Formula & System & Theory & Remark & Thermodynamically stable charge state at EF = E_VBM of orthorhombic HfO2 [e] & Stable charge state (EF at CBM of orthorhombic HfO2) [e] \\
\hline
vacant O site near the interface of orthorhombic-phase HfO2(100) on amorphous SiO2 & 5.7 Å deep in the a-SiO2 layer measured from interface 1, bonded to 2 Si & HSE06 & one site in one model; shallow levels aren't counted; includes a wider rearrangement of the stack & 2 & -2 \\